| crystal | symmetry | method | result |
|---|---|---|---|
| Al4TeSe2S | P3m1 | PET-MAD-S 1.6+D3(BJ) (machine-learned potential) | heat of formation -0.74 eV/atom |
| Ga3NAs2 | I-4m2 | PET-OMat-S (machine-learned potential) | stiffness matrix element C44 57.48 GPa; polycrystalline Poisson's ratio ν (Hill average) 0.244; Vickers hardness (empirical model) 7.297 GPa; aggregate compressional wave velocity VP 5.146 km s⁻¹; isotropic aggregate VS 2.993 km s⁻¹; ΘD (elastic) 369.6 K |